Calculated properties

CoNi2Ga (space group P4/mmm), ε_[001] = -3%, uniaxial
functional: r²SCAN+rVV10
atomic volume: 11.2 Å³ per atom